Simulation summary

Crystal	Case	Theory	Remark	Passivation reaction energy (negative if exothermic) exchanging atoms with double hcp La and hcp Hf (Fermi level at mid-gap of amorphous In2O3) [eV]
oxygen vacancy (V_O) with adjacent lanthanum-for-hafnium substitution (2 La for 2 Hf) near the interface of amorphous In2O3 with amorphous HfO2	0.0 Å into the amorphous HfO2 from interface 1	HSE06	one site in one model; a lower structure may be missing; the defect moves or rebonds away from this site; a hybrid's energy for a metal is a doubtful reference; not checked against measurements	3.62